Crystal, Case, Functional, Result
substitutional As at the Sc site 2.6 Å below the Al/Sc-terminated Al3Sc(111) surface, As does not stay on-site when relaxed, rev-vdW-DF2, signed vertical distance of As above the clean slab's top atoms -1.75 Å; off-site displacement of As 1.00 Å; As–Al NN distance 2.60 Å; As–Sc NN distance 3.08 Å; AIM atomic charge q_As -1.57 e; maximum atomic displacement d_max in the host 0.48 Å
As in place of one Si atom 2.6 Å below the Si-terminated MnP-type RhSi(011) surface, axes b < a < c, rev-vdW-DF2, signed vertical distance of As above the clean slab's top atoms -2.49 Å; off-site displacement of As 0.06 Å; As–Rh NN distance 2.42 Å; As–Si NN distance 2.74 Å; AIM atomic charge q_As 0.23 e; maximum atomic displacement d_max in the host 0.19 Å